Task: estimate the r2SCAN on r2SCAN+rVV10 geometries result for a W atom (in F5W; bonded to 5 F, and to O of the surface) of the adsorbed product of the step WF6 → WF5* + F* on clean wz-ZnO(10-10) surface (adsorbed at an areal density of 0.75/nm²) (remark: the product may have lower forms).
Answer: atoms-in-molecules (AIM) charge on W in the ground state 3.32 e

Task: estimate the RPBE//rev-vdW-DF2 result for the reaction MoO2Br2* → MoOBr2* + O* on Si-terminated tetragonal MoSi2(112) precovered with 5.6 I per nm² (1.24 nm² cell) (remark: the barrier may be too high, as the path starts above the reactants' lowest state; the surface itself rearranges; the layer rearranges into a higher form than its reference, and a lower one may exist; the search may have missed a lower arrangement of the layer).
Answer: TS energy vs. gas-phase reactant 1.75 eV and TS energy shift, covered minus clean surface, gas-referenced 2.78 eV

Task: estimate the HSE06 ΔSCF result for an O atom (bonded to 2 Zn at 1.92 to 1.97 Å and 2 In at 2.13 to 2.35 Å; 5.0 Å from the defect's centre; 2.9 Å into the amorphous InGaZn4O7 from the interface) at an O vacancy (charge 0; 0.6 Å into the amorphous InGaZn4O7 from the interface) in a stack of amorphous HfO2 on amorphous InGaZn4O7 (remark: atoms' shifts narrowly missed their lab check; one small model of the interface).
Answer: O 1s core-level shift with respect to the mean binding energy in the interior of a-InGaZn4O7 without the defect -0.51 eV

Task: estimate the r²SCAN result for the Al-Si pair (Al_La–Si_La) in A-La2O3 (charge -1, C1 symmetry, local vibrational mode: the highest of 7, mainly a stretch of O-Al) (remark: the structure may be metastable in r2SCAN).
Answer: fractional contribution to the kinetic energy of the mode from one oxygen atom located 1.77 Å from the defect aluminum 0.43, kinetic energy distribution (KED) fraction for the Al atom in the defect 0.35, fractional contribution to the kinetic energy of the mode from one oxygen atom located 1.71 Å from the defect silicon 0.09, kinetic energy distribution (KED) fraction for the Si atom in the defect 0.05, fractional contribution to the kinetic energy of the mode from one oxygen atom located 1.80 Å from the defect aluminum 0.02 and vibration angle of the defect's Al atom with respect to the c-axis 80 degrees

Task: estimate the HISS result for interstitial hydrogen in amorphous indium gallium zinc oxide (In:Ga:Zn = 1:3:6) (154-atom model no. 7) (remark: a learned potential made the glass; the activation energy is too high, to judge by measurements).
Answer: macroscopic migration barrier, highest saddle on the easiest long-range path minus deepest-site energy, q = +1 1.19 eV

Task: estimate the rev-vdW-DF2 result for subsurface interstitial Cl under the Ru(10-10) surface (1.4 Cl atoms/nm², most stable site 2.15 to 4.3 Å deep) (remark: this method missed its lab check on pure metals; metastable, as a structure with a displaced host atom lies over 1 eV lower).
Answer: reaction energy for HCl(g) → Cl(absorbed) + ½ H2(g) (negative if exothermic) 7.10 eV and ΔE relative to on-surface Cl 8.83 eV

Task: estimate the optB88-vdW//rev-vdW-DF2 result for NH2 adsorbed on Ir(211) precovered with 1.6 (Cp) per nm² (1.82 nm² cell) (remark: the same calculation in rev-vdW-DF2 missed its lab check on clean surfaces; the clean surface's cell may differ in width).
Answer: ΔE_ads relative to the clean surface (positive = weaker adsorption) 0.18 eV

Q: What does ωB97M-V//r2SCAN+rVV10 give for a neutral In atom on Ga's site in clean GaAs(001)-c(4×4)β, strained by +3.0% in its plane (in-plane supercell area 1.35 nm²) (remark: r2SCAN+rVV10 missed its lab check)?
A: The segregation energy from the ninth to the third atomic layer (negative if favorable) is -0.27 eV, the segregation energy, atomic layer 9 → atomic layer 5 (negative values favor segregation) is -0.06 eV and the ΔE_seg, 9th → 7th atomic layer (< 0 if favourable) is -0.06 eV.

Task: estimate the r2SCAN+rVV10 result for the band of the free N-H stretch of hydrogen-bonded NH2 bonded to Al (one mode per cell) at the reacting site before the step N-H* + N-Hf(NH2)3* → (N)2Hf(NH2)2* + NH3 (earlier: HfCl4 binds at N-H and loses Cl as HCl, then NH3 replaces the grafted group's Cl with NH2, releasing HCl (three times)) on saturated AlN(10-10) with one Al–NH2 bond per topmost Al and one N–H bond per topmost N (0.9 nm² per periodic cell) (remark: not checked against measurements).
Answer: per-cell infrared absorption intensity for light polarized normal to the surface 0.0 km/mol

Q: What does r2SCAN on r2SCAN+rVV10 geometries give for the adsorbed product of the step O-H* + Ta(NMe2)5 → O-Ta(NMe2)4* + HNMe2 on amorphous HfO2 with 6.7 OH per nm² (coverage 0.84 per nm²) (remark: one small patch, and a learned potential made the glass; the product may have lower forms)?
A: The ΔE_vac relative to the adsorbate-free surface is -0.53 eV.

Task: estimate the rev-vdW-DF2 result for Ru(acac)2(CO)2 adsorbed on Al-terminated RuAl(100) precovered with 14.9 Al per nm² (1.61 nm² cell, acac: acetylacetonate) (remark: this method missed its lab check on clean surfaces; the program warned about an electronic state; an adsorbed state may be short-lived; the layer is metastable; the clean surface was searched harder than the layer; it binds differently on the clean surface).
Answer: ΔE_ads relative to the clean surface (positive = weaker adsorption) 3.01 eV

Task: estimate the rev-vdW-DF2 result for an ordered monolayer of the amine C4H11N (R-NH2 → RNH2*, R = butyl) on bare WC(0001), ending in W (4.55 molecules/nm², 1 per cell) (remark: this kind of calculation missed its lab check).
Answer: monolayer height, measured from the uncoated surface's highest atom to the molecules' highest atom with H omitted 6.9 Å

Q: What does r2SCAN+rVV10 give for one H2 molecule in amorphous LaAlO3 (at one cell's lowest site, centred 2.4 Å from the nearest atom of the undisturbed glass, closest contact H to O 2.29 Å, at rest) (remark: a learned potential made the glass)?
A: The q_Bader(molecule) is -0.03 e, the bond distance within the molecule is 0.759 Å, the largest single-atom displacement of the glass network is 0.18 Å and the strain energy of the glass network is 0.06 eV.

Task: estimate the HSE06 on r2SCAN geometries result for a Ga atom (bonded to 4 O at 1.81 to 1.87 Å) (the lower in coupling of 2 such) in amorphous InGaZnO_x (In/Ga/Zn molar ratio 2/3/1) (non-defective cell, melt-quench realization 4) (remark: such values missed their lab check; a learned potential made the glass).
Answer: ⁷¹Ga quadrupole coupling C_Q (eQV_zz/h) -16.5 MHz

Task: estimate the TASK result for a Si dangling bond (backed by two Si and one Ge, a model of the Pb1 centre) with added S near the interface of SiO2 on strained Si0.75Ge0.25(001), lattice-matched in-plane to Si (1.0 angstroms inside the Si0.75Ge0.25 from interface 1) (remark: one site in one model; a lower structure may be missing; the passivant also bonds to other atoms; its rebonding leaves an atom further out short of a bond; its depth differs with its charge; the same calculation in HSE06 missed its lab check).
Answer: energy of the 0/-1 transition level relative to the valence-band edge of Si0.75Ge0.25 0.65 eV

Q: What does HSE06 ΔSCF give for a Ge atom (bonded to 1 Si at 2.41 Å and 2 Ge at 2.46 to 2.53 Å; 2.0 Å from the defect's centre; 4.8 Å into the Si0.5Ge0.5 from the interface) at a Ge vacancy (charge -1; spin moment 1 μB; 3.5 Å into the Si0.5Ge0.5 from the interface) in a stack of pseudomorphic Si0.5Ge0.5 on Si(001) (remark: atoms' shifts narrowly missed their lab check; one small model of the interface; the mean of any spin-split line)?
A: The Ge 2p binding energy minus its average over interior sites of the Si0.5Ge0.5 without the defect is -0.75 eV.

Task: estimate the PBEsol on r2SCAN geometries result for a recoiling F atom in AlF3 (α-AlF3, CN = 2 (Al), 176 atoms, 0 K, knock-on ~3° from [0001], 54° from the closest bond, miss distance 0.8 Å to the F atom 4.1 Å in front, one MD run with 15.7 eV PKA energy) (remark: not checked against measurements).
Answer: excess potential energy ΔE_pot over the pristine lattice at the trajectory's highest-energy snapshot 11.12 eV

Task: estimate the r2SCAN+rVV10 result for H-terminated Ge(100)-(2×1), one H per dimer atom, after substituting Br for 3.1 H per nm² (1.28 nm² slab cell).
Answer: pre-modification mean Bader charge of surface Ge that becomes bonded to 1 added Br 0.31 e, final-state mean Bader charge of surface germanium bonded to 1 added Br 0.38 e, initial mean bond distance to back-bonded Ge neighbours, intact bonds, for surface Ge that takes up 1 added Br 2.463 Å and average backbond length to Ge after the modification for surface Ge bound to 1 of the added Br (intact backbonds only) 2.469 Å

Q: What does LC-ωPBE-D3(BJ)/SMD//B3LYP-D4 give for Si–Ge bond cleavage in SiH2(GeH3)-GeH3 (a cluster model of SiGe) by OH⁻ in aqueous solution (associative attack at 1 molar etchant, with 4 more water molecules included explicitly) (remark: this method missed its lab check; ωB97M-V's barriers for Ge and SiGe are far above those from measured etch rates)?
A: The free energy of activation ΔG_act (25 °C, max. rise from reactants or any prior minimum) is 56.2 kJ/mol and the log10 of the Eyring rate constant per bond (s⁻¹) at 25 °C and 1 M etchant is 2.9.

Task: estimate the HSE06 ΔSCF on r2SCAN+rVV10 geometries result for a C atom (in a molecule with no bond to the surface; bonded to 3 H and N; one of 4 alike) of intact adsorbed Mo(NtBu)2(NMe2)2 on α-cristobalite SiO2 (101) with silanol number α_OH = 4.9 nm⁻² (single silanols) (adsorbed at an areal density of 0.61/nm²) (remark: its lab check passed, but had no case like this).
Answer: C 1s binding energy (referenced to the vacuum level of the adsorbate-free surface, calibrated to one measured line) 291.27 eV

Task: estimate the r2SCAN+rVV10 result for the reaction N2H4 → NHNH2* + H* (dissociative adsorption) on rutile-TiO2(110), adsorbate-free (in-plane supercell area 1.15 nm²) (remark: sensitive to the slab's thickness).
Answer: q_B(reacting Ti, TS) 2.34 e, q_B(reacting O, TS) -1.20 e, q_B(reacting N, TS) -0.83 e and q_B(reacting H, TS) 0.58 e

Q: What does r2SCAN+rVV10 + harmonic transition-state theory on rescaled r2SCAN geometries and vibrations give for He migration by the interstitial mechanism in Ta2N in P-31m (in the slowest direction, along [001]) (remark: not checked against measurements; most of the impurity would be trapped at vacancies, so a measured diffusivity would be lower; reaching this path from the most stable site may cost more)?
A: The log10 diffusivity (m²/s, T = 100 °C) is -14.9, the log10 diffusivity (m²/s, T = 400 °C) is -11.1, the log10 diffusivity (m²/s, T = 800 °C) is -9.4, the diffusion E_a (local Arrhenius slope, 400 °C) is 0.62 eV and the log10 of the diffusion pre-exponential factor D_0 (m²/s) at 400 °C is -6.5.

Q: What does r2SCAN+rVV10 give for the etch step HF(g) → F (on 1 Zn) + H (on 1 S), with the surface's Zn-S parted (HF splitting its H-F bond, starting over Zn and S) on bare ZnS(110) of the F4̄3m zinc-blende polymorph (1.22 nm² slab cell) (remark: not checked against measurements)?
A: The adsorption energy E_ads prior to reaction, with negative values for exothermic adsorption is -0.64 eV and the energy change for the same dissociation on going from isolated reactants to the most stable product identified (whose bonding need not match the equation) is 0.12 eV.

Q: What does ωB97X-D3(BJ) give for gaseous BH(tBu)2 (name: bis(tert-butyl)borane)?
A: The B–H distance (center to ligand) is 1.210 Å, the B–C distance (center to ligand) is 1.580 Å, the C–B–C angle is 132 degrees and the carbon–boron–hydrogen angle is 114 degrees.

Task: estimate the transition-state theory on r2SCAN+rVV10 result for a single F adatom on the W(100) surface (remark: this method missed its lab check on barriers; the slab's magnetism may be an artefact; the prefactor is assumed, and may be tenfold off).
Answer: per-path rate constant for hopping in the lowest-barrier direction at 25 °C 7.9e+10 s⁻¹ and per-path rate constant for hopping in the lowest-barrier direction at 100 °C 2.4e+11 s⁻¹

Q: What does PBEsol on r2SCAN geometries give for Ni diffusing by the vacancy mechanism in cubic CoSi2 in Fm-3m (Ni on an Si site next to an Si vacancy, the lowest-energy complex having Ni shifted to Co's site, μ limits set by elemental references or spontaneous vacancies, other phases excluded) (remark: the same calculation in r2SCAN missed its lab check; an upper bound; a lower path may be missing; diffusion in real samples may be far faster)?
A: The activation energy of diffusion with equilibrium vacancies, Co-rich is 3.08 eV and the activation energy of diffusion with equilibrium vacancies, Si-rich is 3.95 eV.

Q: What does LC-ωPBE-D3(BJ)/SMD//B3LYP-D4 give for the acetic acid-assisted hydrolysis of the Si-N bond of Si(NH2)3-N(SiH3)2 (a cluster model of silicon nitride) in aqueous solution (associative attack at 1 molar etchant, with 3 more water molecules included explicitly) (remark: this method missed its lab check)?
A: The ΔG_PC relative to isolated reactants (T = 25 °C) is -85.6 kJ/mol.

Task: estimate the transition-state theory with Eckart tunneling on ωB97M-V//ωB97X-D3(BJ) result for the gas-phase ligand exchange MoHCp(CO)3 + AlCl3 → MoCpCl(CO)3 + AlHCl2 (remark: not checked against measurements).
Answer: log10 of the reaction efficiency k/k_coll at 100 °C in the high-pressure limit -14.9, log10 of the reaction efficiency k/k_coll at 200 °C in the high-pressure limit -12.8, log10 of the reaction efficiency k/k_coll at 300 °C in the high-pressure limit -11.5 and log10 of the reaction efficiency k/k_coll at 400 °C in the high-pressure limit -10.6

Q: What does transition-state theory on r2SCAN+rVV10 with PBEsol's prefactor give for Mg adatom at a close-packed V(110) step (remark: this method missed its lab check on barriers; the search for paths was incomplete; a saddle lies slightly off the traced path; the program warned about an electronic state; the prefactor is assumed, and may be tenfold off)?
A: The Γ_ex per path for step descent at 25 °C is 0.0016 s⁻¹, the Γ_ex per path for step descent at 100 °C is 1.7 s⁻¹, the Γ_ex per path for step descent at 250 °C is 4600 s⁻¹ and the Γ_ex per path for step descent at 400 °C is 370000 s⁻¹.

Task: estimate the LAK on r2SCAN geometries result for an In atom (bonded to 6 O; 3.85 Å from the defect) at an O vacancy holding one H (charge -1; as H on metal; the missing O was bonded to 2 In and 1 Zn; nearest metals In at 1.4 Å, In at 2.0 Å, Zn at 3.1 Å, Zn at 3.2 Å and In at 3.7 Å) in amorphous In-Zn oxide (In:Zn = 2:1) (remark: such values missed their lab check, which had only other elements; a learned potential made the glass; metals trap two of the electrons, and in HSE06 such forms are almost never as stable as charge +1; includes a lasting rearrangement of the glass).
Answer: ¹¹⁵In NQCC (C_Q) -101 MHz

Task: estimate the TASK on r2SCAN+rVV10 geometries result for a short-circuited W(110)/Hf0.5Zr0.5O2(001)/W(110) capacitor with a polar Pca2_1 film (8 cation planes thick, ordered alloy, bcc W strained to fit the film, abrupt single-domain model, polarization counted from cubic fluorite, with 1/2 F added for each outermost cation at its top interface, at the top electrode) (remark: the same calculation in r2SCAN+rVV10 missed its lab check; includes any change in the interface's bonding).
Answer: electron barrier with polarization pointing away from the electrode minus that with it pointing toward the electrode -0.83 eV

Q: What does detailed balance with unit sticking on r2SCAN+rVV10//rev-vdW-DF2 give for Al(CH3)F2 adsorbed on Pt(111) (remark: the same calculation in rev-vdW-DF2 missed its lab check on binding energies; a bond is so stretched that an adsorbate may be little more than its pieces)?
A: The log10 of the desorption rate constant in s⁻¹ at 200 °C is -5.5, the log10 of the desorption rate constant in s⁻¹ at 300 °C is -1.6 and the log10 of the desorption rate constant in s⁻¹ at 400 °C is 1.1.